Simulation summary

When C on N's site next to a vacancy of B in BN in F-43m (charge -1, spin 1/2, about Cs symmetry) is calculated with HSE06, the integrated spin density summed over all B sites is -0.02 electrons, the integrated spin density summed over all C sites is -0.02 electrons and the integrated spin density summed over all N sites is 1.04 electrons.
We ran PBEsol on HSE06 geometries on the Be-B pair (Be_Si–B_C) in 4H-carborundum (4H polytype, Si(h) and C(k) sites, q = -2, S = 1/2, symmetry ~Cs) and found that its integrated spin density summed over all B sites is 0.44 electrons, its integrated spin density summed over all Be sites is 0.15 electrons, its integrated spin density summed over all C sites is 0.28 electrons and its integrated spin density summed over all Si sites is 0.13 electrons.